First-principles data

Formula, Symmetry, Case, Theory, Remark, Hole effective mass m_h* harmonically averaged over directions [mₑ]
monoclinic C10H8N2S2, "P21/c, No. 14", P = 3 GPa, r2SCAN+D3(BJ)-ATM, doubtful, 1.298
tetragonal BaAl2TiO6, "P4/mmm, No. 123", -, GGA-PBEsol, -, 1.736